DFT results

formula, symmetry, method, remark, formation energy [eV/atom]
Mo3Co2Cu3, R32, RPA@r2SCAN, -, 0.41
BaGa2B2Se7, R32, SCAN, doubtful: it includes the strain energy of another functional's geometry, -0.56